Relaxed structures from a DFT study of a Ga vacancy near the interface of Al2O3 on In0.5Ga0.5As(110)

They can include metastable forms and reference structures, such as a clean host or a free molecule. Learned potentials proposed many of the starting structures, and made any amorphous part.

A periodic cell (Al60As54Ga30H4In24O90), relaxed in r2SCAN:
262
Lattice="11.849 0 0 0 12.4576 0 0.4713 -0.3127 30.4117" pbc="T T T"
As 1.639 4.108 0.135
As 1.614 8.216 0.185
As 7.353 8.271 0.167
As 1.618 12.408 0.305
As 7.816 4.158 0.415
Ga 3.078 6.174 0.48
Ga 9.067 1.913 0.635
Ga 8.893 6.47 0.655
Ga 8.927 10.045 0.716
Ga 2.724 10.278 0.82
As 7.716 12.292 0.786
Ga 2.738 2.069 0.851
H 8.52 12.306 2.07
In 0.206 4.116 2.346
In 0.26 8.21 2.434
In 6.104 4.152 2.474
In 6.048 8.197 2.453
In 0.154 12.343 2.49
As 10.471 2.018 2.63
As 4.438 2.105 2.61
As 4.42 6.15 2.574
As 10.424 6.19 2.558
As 4.394 10.241 2.609
As 10.428 10.231 2.64
In 5.829 12.387 2.682
As 1.672 4.098 4.571
As 7.641 4.082 4.609
Ga 9.016 6.161 4.63
As 1.723 8.198 4.618
As 7.612 8.215 4.581
As 1.71 12.377 4.622
Ga 3.045 2.034 4.684
Ga 8.983 1.997 4.65
Ga 3.108 6.133 4.655
Ga 3.053 10.287 4.69
Ga 8.973 10.289 4.653
As 7.584 12.378 4.662
As 10.338 1.986 6.731
In 6.041 4.063 6.704
In 11.937 4.065 6.667
As 4.431 6.127 6.735
As 10.341 6.14 6.72
In 6.03 8.202 6.683
In 11.937 8.214 6.667
As 4.441 10.29 6.725
As 10.342 10.299 6.706
In 11.945 12.377 6.689
As 4.416 2.001 6.751
In 6.02 12.384 6.767
As 7.616 -0.086 8.838
Ga 3.03 1.995 8.816
Ga 8.984 1.985 8.826
As 1.657 4.061 8.782
As 7.618 4.053 8.806
Ga 3.034 6.132 8.78
Ga 8.981 6.134 8.802
As 1.672 8.213 8.758
As 7.618 8.207 8.776
Ga 3.045 10.287 8.764
Ga 8.976 10.292 8.771
As 1.678 12.366 8.78
As 4.409 6.112 10.834
In 6.004 8.185 10.848
In 11.932 8.211 10.848
As 4.431 10.278 10.8
As 10.315 10.285 10.838
In 5.991 -0.077 10.904
In 11.93 -0.096 10.864
As 4.385 1.982 10.901
As 10.322 1.979 10.929
In 6.008 4.04 10.884
In 11.935 4.043 10.893
As 10.338 6.124 10.888
Ga 8.863 10.298 12.844
Ga 3.061 6.115 12.898
Ga 8.946 6.123 12.95
As 1.709 8.196 12.899
Ga 3.102 10.266 12.865
As 1.703 12.321 12.931
As 7.537 -0.065 13.015
Ga 3.058 1.954 13.009
Ga 8.929 1.978 13.012
As 1.702 4.036 12.973
As 7.563 4.06 13.006
As 7.559 8.174 12.956
As 10.231 10.227 14.835
In 11.901 8.25 14.932
As 4.521 10.311 14.877
In 11.805 12.295 14.883
As 4.303 6.095 15.028
As 10.349 6.12 15.005
In 5.947 8.135 15.049
As 4.407 1.971 15.137
As 10.388 1.992 15.07
In 5.968 4.048 15.116
In 11.965 4.067 15.056
In 6.147 -0.071 15.282
Ga 2.964 10.225 16.733
Ga 2.585 6.441 16.796
As 1.631 -0.128 16.874
Ga 8.886 10.132 16.889
Ga 2.765 2.025 16.999
As 7.827 3.761 17.032
Ga 8.928 5.956 17.017
As 1.297 8.444 17.148
As 7.508 7.993 17.186
Ga 9.432 1.581 17.35
As 1.374 4.212 17.367
As 7.708 12.27 17.419
H 3.883 10.317 18.021
O 10.326 9.804 18.22
H 6.967 3.993 18.264
O 3.533 6.639 18.406
O 10.609 0.274 18.743
O 3.412 1.455 18.82
O 10.517 2.706 18.903
O 9.885 5.453 18.912
Al 11.098 11.137 19.039
Al 11.217 4.304 19.073
Al 2.197 0.121 19.218
O 4.642 4.223 19.258
Al 3.921 7.865 19.593
Al 7.051 8.432 19.641
O 5.231 9.05 19.573
Al 3.284 5.37 19.682
Al 9.759 9.052 19.738
O 8.074 9.855 19.695
O 0.877 11.13 19.653
Al 11.257 1.436 19.862
O 8.755 7.638 19.878
Al 3.925 2.702 19.964
O 6.312 11.619 20.05
O 5.924 2.357 20.202
O 1.158 1.242 20.254
O 2.503 3.812 20.332
Al 6.055 4.101 20.306
Al 8.913 6.009 20.295
Al 4.919 10.645 20.314
O 3.291 11.398 20.258
O 1.575 6.032 20.363
O 2.443 8.567 20.352
O 7.232 5.421 20.515
Al 2 10.232 20.588
Al 6.372 0.774 20.669
O 4.403 6.543 20.654
O 11.346 8.526 20.66
O 10.147 10.738 20.666
Al 8.103 11.233 20.708
O 11.475 4.241 20.898
Al 1 7.557 20.939
O 8.129 0.588 20.991
O 6.683 7.946 21.416
Al 1.411 4.577 21.518
O 10.736 1.218 21.597
Al 5.877 6.326 21.636
O 3.627 2.068 21.665
Al 1.92 1.81 21.765
O 5.374 4.455 21.93
O 9.737 5.998 21.924
Al 11.211 9.978 21.932
O 5.45 0.505 22.095
O 1.218 9.989 22.149
O 5.027 10.257 22.088
Al 9.07 1.452 22.159
Al 10.319 4.331 22.275
O 7.788 10.526 22.357
O 8.888 3.195 22.535
Al 6.48 9.285 22.542
O 1.121 3.082 22.623
O 0.569 7.07 22.684
O 2.504 5.306 22.811
O 1.487 0.477 22.932
Al 11.549 0.457 23.021
Al 4.894 2.039 22.987
Al 10.635 7.203 22.996
O 10.442 8.93 23.149
O 5.19 6.537 23.232
O 11.051 11.288 23.24
Al 4.842 11.686 23.217
Al 4.234 5.003 23.329
O 8.96 0.495 23.647
Al 2.006 9.684 23.711
O 11.201 4.451 23.762
O 2.891 8.174 23.794
O 6.534 2.057 23.899
Al 1.953 6.597 23.931
Al 8.004 11.428 23.905
O 4.154 0.755 24.112
O 4.311 3.423 24.094
Al 7.719 3.366 24.065
O 3.253 10.913 24.114
O 6.135 8.752 24.162
O 6.316 11.732 24.216
O 11.214 1.557 24.348
Al 0.519 2.985 24.351
Al 4.519 7.639 24.412
Al 2.414 0.557 24.464
O 7.117 4.844 24.596
O 10.174 6.776 24.639
Al 10.749 10.085 24.565
O 3.555 6.047 24.932
O 0.724 9.722 24.888
O 8.899 10.326 24.928
O 2.106 2.209 25.017
Al 6.115 0.764 25.232
Al 9.551 1.289 25.207
O 8.911 2.947 25.317
Al 11.272 5.375 25.297
O 0.918 6.442 25.427
Al 3.721 2.793 25.619
O 7.804 0.519 25.941
O 12.125 3.857 25.895
Al 6.567 8.537 25.879
O 2.097 -0.21 26.025
Al 3.355 11.005 25.953
O 7.554 7.058 26.076
O 4.839 8.18 26.122
Al 6.915 5.34 26.233
Al 9.304 7.071 26.16
O 5.067 1.796 26.329
O 10.802 10.34 26.344
O 4.944 11.418 26.326
Al 3.8 5.617 26.646
O 3.02 3.993 26.78
O 10.214 5.676 26.774
O 2.542 9.697 26.815
Al 0.678 9.965 26.754
Al 9.015 10.125 26.762
O 10.141 1.438 26.864
O 7.172 9.838 26.904
O 5.412 5.408 26.983
Al 9.037 3.072 27.127
Al 1.217 6.849 27.171
Al 1.349 3.688 27.302
O 9.482 8.406 27.292
O 7.771 4.324 27.445
O 2.939 6.969 27.468
Al 3.773 8.574 27.524
O 12.175 8.308 27.595
Al 7.965 0.36 27.713
Al 5.789 10.73 27.696
Al 1.793 0.334 27.785
O 0.973 1.98 27.83
O 0.524 11.476 27.947
O 0.764 5.304 27.974
O 9.115 11.485 27.964
Al 4.999 1.21 28.075
Al 11.115 1.869 28.246
O 8.084 2.013 28.249
O 6.327 -0.113 28.277
O 3.417 0.587 28.253
O 10.437 3.524 28.317
Al 10.875 5.232 28.361
O 4.782 9.57 28.503
Al 10.69 8.278 28.63
Al 6.983 3.341 28.812
Al 10.755 11.498 28.787
O 5.467 2.585 28.998
O 10.523 6.629 29.362
O 10.711 0.724 29.507
O 10.603 9.835 29.503
H 4.622 5.864 29.743

A periodic cell (Al120As108Ga59H8In48O180, charge +1), relaxed in HSE06:
523
Lattice="11.849 12.4576 0 -11.849 12.4576 0 0.4713 -0.3127 30.4117" pbc="T T T"
As 1.609 4.114 0.16
As 1.599 8.22 0.204
As -4.508 8.257 0.179
As 7.339 8.259 0.18
As 1.616 16.571 0.174
As 1.597 20.669 0.203
As -10.253 12.413 0.324
As 1.602 12.416 0.341
As -4.045 16.6 0.43
As 7.803 16.599 0.441
Ga 3.06 6.173 0.494
Ga 3.065 18.628 0.505
Ga -2.785 14.366 0.635
Ga 9.062 14.365 0.644
Ga -2.963 6.455 0.66
Ga -2.923 10.027 0.714
Ga 8.925 10.028 0.715
Ga -2.964 18.914 0.659
As -4.115 12.279 0.818
As 7.732 12.28 0.834
Ga -9.153 10.277 0.852
Ga 2.698 10.279 0.872
Ga -9.139 14.532 0.883
Ga 2.717 14.533 0.904
H -3.3 12.295 2.098
H 8.551 12.293 2.111
In 0.189 4.112 2.367
In 0.246 8.203 2.45
In 0.193 16.572 2.381
In 0.245 20.659 2.448
In -5.81 8.188 2.466
In 6.037 8.192 2.467
In -11.717 12.337 2.503
In 0.138 12.337 2.522
In -5.762 16.602 2.478
In 6.092 16.6 2.499
As -1.387 2.012 2.643
As 4.413 6.146 2.581
As -1.435 6.185 2.568
As -7.465 10.231 2.628
As -1.43 10.223 2.647
As -1.384 14.47 2.634
As -7.415 14.55 2.619
As 4.435 14.551 2.645
As -1.437 18.642 2.569
As 4.417 18.601 2.595
As -1.431 22.678 2.648
As 4.384 10.235 2.652
In -6.033 12.372 2.671
In 5.82 12.374 2.698
As 1.658 4.083 4.581
Ga -2.85 6.15 4.637
As -4.259 8.203 4.598
As 1.705 8.189 4.629
As 7.586 8.207 4.602
As -10.16 12.358 4.63
Ga -2.885 14.437 4.636
As -4.224 16.526 4.602
As 1.659 16.539 4.602
As 7.627 16.525 4.626
Ga -2.855 18.61 4.634
As 1.706 20.636 4.626
Ga 3.09 6.12 4.654
Ga -8.814 10.265 4.709
Ga -2.893 10.274 4.656
Ga 3.04 10.273 4.737
Ga 8.956 10.274 4.66
As -4.286 12.362 4.652
As 1.689 12.362 4.659
As 7.564 12.362 4.679
Ga 8.968 14.436 4.659
Ga -8.823 14.471 4.683
Ga 3.034 14.472 4.715
Ga 3.098 18.57 4.673
As -1.519 1.963 6.734
In 0.067 4.047 6.665
As -1.518 6.126 6.723
As 4.415 6.122 6.729
In -5.834 8.179 6.702
In 0.075 8.197 6.672
In 6.01 8.197 6.706
As -7.427 10.26 6.749
As -1.518 10.28 6.713
In -5.864 12.353 6.736
In 0.085 12.35 6.732
As -7.451 14.438 6.747
As -1.517 14.423 6.712
In -5.845 16.51 6.667
In 0.071 16.51 6.689
In 6.032 16.498 6.721
As -1.523 18.585 6.724
In 0.074 20.654 6.668
As -1.52 22.734 6.714
In 0.079 24.807 6.694
As 4.42 10.282 6.787
In 6.01 12.363 6.79
As 4.408 14.438 6.779
As 4.423 18.559 6.752
Ga -2.946 14.414 8.734
As 1.628 4.042 8.776
Ga -2.874 6.103 8.806
Ga 3.011 6.112 8.765
As -4.249 8.175 8.795
As 1.655 8.197 8.762
As 7.586 8.199 8.806
Ga -8.823 10.248 8.796
Ga -2.882 10.254 8.776
Ga 3.027 10.27 8.843
Ga 8.968 10.268 8.783
As -10.198 12.325 8.79
As -4.267 12.327 8.799
As 1.644 12.353 8.847
Ga -8.867 14.422 8.79
Ga 3.024 14.421 8.845
Ga 8.98 14.41 8.829
As -4.266 16.502 8.759
As 1.632 16.478 8.811
As 7.609 16.481 8.817
Ga -2.892 18.581 8.798
Ga 3.025 18.553 8.796
As 1.657 20.633 8.757
As 7.601 12.344 8.861
As 4.405 6.109 10.808
As -1.526 10.269 10.841
In -5.924 12.356 10.816
As -1.597 14.395 10.835
In -5.919 16.448 10.778
As 4.408 18.526 10.848
In 0.08 20.639 10.841
As -1.534 22.707 10.85
As -1.524 1.938 10.924
In 0.073 4.011 10.894
As -1.513 6.1 10.887
In -5.839 8.153 10.884
In 0.082 8.186 10.851
In 5.982 8.19 10.892
As -7.433 10.227 10.852
As 4.383 10.282 10.922
In 5.992 12.345 10.937
In 11.931 12.322 10.89
As -7.52 14.403 10.873
As 4.388 14.401 10.921
In 0.068 16.467 10.928
In 6.006 16.454 10.894
As -1.518 18.547 10.876
In 0.09 12.328 10.971
Ga -2.918 6.075 12.939
Ga 3.077 6.09 12.874
As 1.711 8.189 12.9
Ga -8.737 10.225 12.948
Ga 8.873 10.246 12.865
Ga -2.927 10.337 12.873
As -4.357 12.423 12.921
As -4.339 16.391 12.884
Ga -2.909 18.461 12.926
Ga 3.038 18.506 12.9
As 1.707 20.6 12.889
As 1.711 4.022 12.954
As 7.57 8.099 12.979
As -4.248 8.197 12.972
Ga 3.04 10.297 13.024
As -10.134 12.277 12.957
Ga -8.802 14.382 13.012
As -2.83 14.398 12.982
Ga 3.051 14.359 13.016
Ga 8.943 14.371 13.009
As 1.646 16.402 13.028
As 7.56 16.461 13.005
As 7.521 12.325 13.056
As 1.575 12.375 13.137
In -0.058 8.333 14.809
As -1.509 10.52 14.841
In -0.06 20.467 14.806
As -1.581 22.584 14.838
As -1.49 6.124 14.947
In 11.847 12.207 14.926
As -1.386 1.939 14.993
In 0.138 4.051 15.038
As 4.384 6.053 14.965
As -7.33 10.251 15.02
As -1.504 18.252 14.961
As 4.36 18.525 14.976
In -5.843 8.109 15.06
In 5.986 8.119 15.086
As 4.477 10.259 15.073
As -7.425 14.382 15.137
As 4.435 14.37 15.148
In -5.823 16.422 15.126
In 5.988 16.454 15.132
In -0.206 12.911 15.157
In 0.069 16.084 15.151
In -5.667 12.388 15.285
In 6.177 12.353 15.368
Ga 2.557 6.312 16.643
Ga -9.086 9.933 16.739
Ga 2.554 18.751 16.653
Ga 2.732 9.942 16.783
Ga -2.854 10.201 16.872
Ga 8.959 10.204 16.921
As -3.827 16.137 16.888
Ga -2.843 5.995 17.011
As -10.171 12.208 16.957
As 1.64 12.226 16.999
Ga -9.045 14.403 17.021
As 7.91 16.256 16.973
Ga -2.864 18.385 17.04
As 1.069 8.179 17.067
Ga 2.854 14.379 17.06
As 1.085 20.627 17.054
As 7.595 8.007 17.188
As -4.248 8.056 17.172
As 1.467 4.142 17.311
As -3.937 12.407 17.318
Ga 9.582 14.188 17.31
As 1.484 16.57 17.331
As 7.83 12.368 17.434
Ga -2.018 14.051 17.422
O 3.543 6.66 18.242
H -8.362 9.469 18.185
H 3.472 9.506 18.232
H -4.605 16.015 18.188
O -1.471 10.01 18.282
H 7.141 16.373 18.271
O 3.543 19.093 18.256
O -1.478 22.441 18.287
O -1.094 2.813 18.463
O -0.989 15.272 18.5
O -1.889 5.546 18.84
O -8.441 13.927 18.894
O 3.451 13.923 18.939
O -1.877 17.969 18.857
O 10.509 12.934 19.008
O -1.324 12.96 19.04
Al -0.54 4.422 19.084
O -6.853 16.569 19.096
O 5.003 16.569 19.133
Al -0.474 16.914 19.131
Al -0.802 11.348 19.206
Al 11.024 11.34 19.201
Al -9.726 12.597 19.308
Al 2.159 12.607 19.331
Al 3.832 5.369 19.378
Al 3.865 7.999 19.368
Al 3.844 17.826 19.411
Al 3.869 20.453 19.359
Al -4.772 8.495 19.625
Al 7.077 8.467 19.631
O -6.577 9.105 19.565
O 5.272 9.093 19.579
Al -2.074 9.139 19.726
O -3.757 9.923 19.677
O 8.088 9.894 19.69
Al -2.078 21.579 19.734
O 0.828 11.198 19.798
O 0.824 23.644 19.764
O -3.052 7.701 19.86
O -3.047 20.135 19.864
Al -0.677 1.821 19.954
O -5.54 11.638 20.037
Al -0.624 14.303 20.018
Al -7.824 15.196 19.965
Al 4.045 15.204 20.002
O 6.307 11.611 20.09
O 2.812 4.154 20.205
Al -2.837 6.066 20.245
O -8.591 11.268 20.194
O 3.264 11.271 20.224
O 2.815 16.614 20.228
Al -2.838 18.501 20.249
O 1.121 1.376 20.261
O 2.299 8.376 20.305
O 1.15 13.836 20.299
O 2.296 20.827 20.291
O 0.71 5.724 20.401
O 4.569 6.638 20.393
Al 4.925 10.631 20.387
Al -6.921 10.651 20.362
O -5.903 14.804 20.408
O 5.961 14.809 20.447
Al -5.609 16.525 20.364
Al 6.261 16.528 20.39
O 0.702 18.163 20.396
O 4.577 19.111 20.404
O -4.486 5.433 20.516
Al 1.941 10.106 20.544
O -4.488 17.867 20.494
Al 1.936 22.56 20.527
O -0.902 3.617 20.731
O -0.541 8.572 20.668
O -0.542 21.013 20.672
O -1.74 10.779 20.758
O 10.107 10.761 20.759
Al -3.71 11.237 20.771
Al 8.12 11.229 20.761
Al -5.507 13.186 20.771
Al 6.338 13.178 20.783
O -0.882 16.071 20.762
Al 0.811 7.417 20.874
Al 0.811 19.867 20.87
O -3.772 13.028 21.104
O 8.071 13.019 21.115
O -5.096 7.996 21.398
O 6.753 7.974 21.404
Al 1.678 4.655 21.469
Al 5.905 6.394 21.549
Al 1.683 17.107 21.491
Al -5.932 6.407 21.555
O -8.289 14.637 21.649
O -1.154 13.659 21.695
O 10.685 13.666 21.677
O 3.575 14.654 21.682
Al 1.869 1.821 21.785
Al 1.895 14.278 21.824
O -2.003 5.962 21.859
O -6.436 17.041 21.853
O 5.421 17.052 21.867
O -2.006 18.408 21.868
Al -0.624 9.976 21.97
Al -0.627 22.428 21.967
O -6.83 10.224 22.116
O 5.014 10.205 22.14
O -6.596 12.896 22.067
O 5.245 12.893 22.082
O 1.234 22.435 22.146
Al -1.618 4.232 22.233
O 1.235 9.979 22.16
Al -2.808 13.895 22.242
Al 9.036 13.898 22.238
Al -1.62 16.686 22.255
O -4.065 10.532 22.397
O 7.784 10.519 22.398
O 1.157 3.239 22.5
O 1.166 15.695 22.525
Al -5.354 9.288 22.559
Al 6.5 9.272 22.563
O -3.08 15.623 22.616
O 8.767 15.629 22.612
O 2.631 5.476 22.701
O 0.589 7.108 22.694
O 2.642 17.936 22.708
O 0.592 19.547 22.688
Al -1.195 7.182 22.99
O -10.415 12.994 22.952
O 1.445 12.991 22.977
Al -7.023 14.457 22.981
Al 4.841 14.456 23.002
Al -1.193 19.635 22.991
O 5.175 6.647 23.125
Al -0.349 12.902 23.071
Al 11.487 12.905 23.051
O 5.186 19.114 23.133
O -1.397 8.912 23.176
Al -7.073 11.64 23.245
O -1.39 21.363 23.178
Al 4.327 5.072 23.308
O -0.776 11.266 23.295
O 11.073 11.265 23.288
Al 4.781 11.633 23.259
Al 4.343 17.533 23.321
O -0.695 4.418 23.71
Al 1.986 9.696 23.731
O -2.882 12.924 23.716
O 8.968 12.924 23.714
O -0.692 16.869 23.726
Al 1.985 22.154 23.719
O 2.904 8.213 23.841
O 2.902 20.672 23.835
Al 1.976 6.654 23.9
O -5.389 14.453 23.875
O 6.47 14.453 23.886
Al 1.982 19.111 23.906
Al -3.874 11.424 23.962
Al 7.98 11.42 23.952
O -7.555 15.91 24.015
O 4.304 15.915 24.034
O -8.622 10.927 24.131
O 3.224 10.933 24.147
O -7.75 13.224 24.143
Al -4.239 15.78 24.113
Al 7.618 15.785 24.114
O 6.169 8.743 24.186
O -5.685 8.762 24.183
O -5.575 11.723 24.187
O 6.281 11.72 24.197
O 4.113 13.224 24.166
Al 0.485 3.03 24.283
Al 0.491 15.484 24.304
O -0.648 1.592 24.354
Al 4.543 7.678 24.391
O -0.646 14.049 24.367
Al 4.542 20.145 24.392
Al -9.49 13.061 24.479
Al 2.374 13.054 24.502
O -1.704 6.74 24.611
Al -1.111 10.065 24.594
O -4.912 17.233 24.647
O -1.699 19.195 24.615
Al -1.109 22.524 24.59
O 6.937 17.234 24.651
O 2.081 2.278 24.941
O 3.621 6.051 24.892
O 0.714 9.717 24.918
O 8.89 10.307 24.949
O 3.625 18.515 24.897
O 0.717 22.175 24.91
O -2.961 10.306 24.951
O 2.089 14.731 24.959
Al -2.32 13.771 25.228
Al 9.531 13.772 25.225
Al -0.595 5.367 25.252
Al -5.833 13.158 25.268
Al 6.023 13.158 25.277
O -3.014 15.402 25.349
O 8.841 15.406 25.349
Al -0.589 17.825 25.261
O 0.925 6.427 25.379
O 0.93 18.885 25.385
Al -8.138 15.29 25.555
Al 3.72 15.291 25.571
O 0.259 3.87 25.844
Al -5.277 8.526 25.898
Al 6.572 8.52 25.903
O -4.115 12.954 25.948
O 0.266 16.329 25.859
Al -8.512 11.067 25.969
Al 3.34 11.061 25.987
O -9.779 12.298 26.031
O 7.737 12.96 25.956
O -4.305 7.032 26.065
Al -2.556 7.055 26.144
O -7.012 8.203 26.111
O 4.837 8.195 26.113
O 2.075 12.294 26.052
O -4.302 19.485 26.07
Al -2.553 19.512 26.147
O -6.904 11.504 26.298
O 4.949 11.499 26.308
O -6.834 14.288 26.323
O 5.023 14.287 26.338
Al -4.984 17.789 26.279
Al 6.866 17.791 26.283
O -1.06 10.341 26.37
O -1.058 22.795 26.365
Al 3.797 5.644 26.626
Al 3.801 18.107 26.631
O 3.006 4.021 26.722
O -1.631 5.674 26.747
O 3.012 16.483 26.733
O 2.536 9.741 26.826
Al 0.668 9.973 26.771
Al -2.848 10.122 26.777
Al 9.004 10.122 26.774
O -1.627 18.132 26.753
O 2.537 22.205 26.817
Al 0.669 22.431 26.764
O -4.696 9.844 26.911
O 7.157 9.838 26.911
O -1.742 13.904 26.875
O 10.108 13.903 26.873
O 5.386 5.463 27.064
Al 1.197 6.845 27.129
O 5.389 17.929 27.07
Al 1.2 19.304 27.136
Al 1.336 3.696 27.238
Al -2.85 15.532 27.153
Al 8.999 15.53 27.153
O -2.383 8.393 27.272
Al 1.343 16.155 27.254
O -2.38 20.85 27.273
O 2.914 6.993 27.42
O 2.917 19.457 27.422
Al 3.757 8.591 27.499
O -4.107 16.784 27.475
O 7.741 16.782 27.479
Al 3.755 21.057 27.495
O 0.316 8.3 27.579
O 0.319 20.761 27.579
Al -6.076 10.759 27.675
Al 5.779 10.753 27.681
Al -3.917 12.821 27.713
Al 7.937 12.821 27.717
O 0.956 2.003 27.81
Al -10.08 12.806 27.808
Al 1.773 12.804 27.826
O 0.96 14.46 27.821
O 0.76 5.297 27.937
O 0.763 17.758 27.947
O 0.509 23.945 27.949
O -2.761 11.493 27.965
O 0.51 11.486 27.959
O 9.092 11.49 27.965
Al -6.886 13.687 28.07
Al 4.969 13.682 28.083
Al -0.751 1.882 28.243
Al -0.749 14.34 28.242
O -1.433 3.533 28.309
Al -0.975 5.234 28.336
O -5.554 12.359 28.283
O 6.302 12.354 28.291
O -8.451 13.024 28.256
O 3.404 13.021 28.273
O -3.792 14.467 28.262
O 8.062 14.467 28.269
O -1.432 15.991 28.311
Al -0.973 17.692 28.342
O -7.09 9.604 28.461
O 4.764 9.596 28.461
Al -1.172 8.27 28.612
Al -1.17 20.73 28.613
Al -1.118 11.501 28.779
Al 10.735 11.501 28.779
Al -4.89 15.791 28.838
Al 6.963 15.789 28.846
O -6.41 15.048 29
O 5.445 15.043 29.014
O -1.336 6.621 29.34
O -1.336 19.082 29.343
O -1.272 9.829 29.48
O -1.151 13.189 29.495
O 10.698 13.188 29.497
O -1.268 22.288 29.483
H 4.6 5.867 29.751
H 4.609 18.323 29.765
